Simulation summary

Q: What does r2SCAN meta-GGA give for V₄C₃S (P6₃/mmc)?
A: The first-neighbor distance r(V–C) is 2.03 Å and the first-neighbor distance r(V–S) is 2.44 Å.

Q: What does r2SCAN meta-GGA give for Al₃Cm₃Si₃O₁₂N₂ (C2)?
A: The first-neighbor distance r(Si–O) is 1.63 Å, the first-neighbor distance r(Si–N) is 1.68 Å, the first-neighbor distance r(Al–O) is 1.76 Å and the minimum Cm–O interatomic distance is 2.21 Å.